BaSr2CaS4 (Cmmm) (-1% biaxial strain in the (001) plane) was studied in PBEsol+D3 (remark: doubtful), where its electron effective mass equals 0.38 electron masses. Within GGA-PBEsol, Sc3Ga2InN6 (Amm2) is found to have an electron effective mass of 0.10 electron masses. RuN3O3Br (P63mc) (on the lattice of FeN3O3Br) was studied in rVV10, where its electron effective mass equals 5.98 electron masses. Within GGA-PBEsol, SnZr5N8 (F-43m) is found to have an electron effective mass of 0.52 electron masses. Mg2P2O7 (dimagnesium diphosphate) (P21/c) was studied in MS1, where its electron effective mass equals 0.46 electron masses. BaSrLaTaO6 (Cm) (+3% uniaxial strain along [001], other dimensions held) was studied in r²SCAN, where its electron effective mass equals 0.92 electron masses. Within r2SCAN+D3(BJ), 21H-carborundum (P3m1) (-2% biaxial strain in the (0001) plane) is found to have an electron effective mass of 0.50 electron masses. In the lab, unstrained SiC (α, wurtzite, P63mc) shows an electron mass of 0.6 m_e. perfluoromethane phase II was studied in vdW-DF-C09, where its electron effective mass equals 3.31 electron masses. ullmannite-type BiIrSe (+1.6% uniaxial strain along [111]) was studied in GLLB-SC, where its electron effective mass equals 0.35 electron masses. Within HISS, GaAlP2Te4Se4 (P1) (+0.5% uniaxial strain along [100]) is found to have an electron effective mass of 0.58 electron masses. Within TASK, C8H12S4 (P-1) (at 1 GPa) is found to have an electron effective mass of 2.13 electron masses. HfZrMg2N4 (P2/m) was studied in EV93 (remark: doubtful), where its electron effective mass equals 0.37 electron masses. C10H9BrN2O (P-1) was studied in rVV10, where its electron effective mass equals 3.05 electron masses. Within GGA-PBEsol, GaAlLi2K4P4 (I222) (-1.5% biaxial strain in the (001) plane) is found to have an electron effective mass of 0.73 electron masses. PbCd3S4 (Cm) was studied in GGA-PBEsol, where its electron effective mass equals 0.50 electron masses. Within rev-vdW-DF2, CaClI (C2/m) (remark: doubtful) is found to have an electron effective mass of 0.81 electron masses. NbTaBa2O7 (Amm2) was studied in GGA-PBEsol, where its electron effective mass equals 0.80 electron masses. 2H-zinc monoselenide (-2.25% uniaxial strain along [1-100]) was studied in MGGAC, where its electron effective mass equals 0.17 electron masses. Experimentally, unstrained ZnSe (cubic, F-43m) has an electron mass of 0.16 m_e. Ti2ZrBa3O9 (Amm2) (+1% biaxial strain in the (001) plane, other dimensions held) was studied in LAK, where its electron effective mass equals 0.95 electron masses. Ga4SnS7 (Pc) (+1% biaxial strain in the (001) plane) was studied in GGA-PBEsol, where its electron effective mass equals 0.34 electron masses. COTe (R3m) (+2% uniaxial strain along [11-20], other dimensions held) was studied in HSE06+D3 (remark: doubtful), where its electron effective mass equals 1.17 electron masses. delafossite CuLaO2 (R-3m) (+1.5% biaxial strain in the (11-20) plane) was studied in GGA-PBEsol, where its electron effective mass equals 0.77 electron masses. Within GGA-PBEsol, La2Ti2O7 (lanthanum dititanate) (P21) is found to have an electron effective mass of 1.41 electron masses. Within r2SCAN+D3(BJ), C6H11NO2 (P-1) is found to have an electron effective mass of 2.40 electron masses.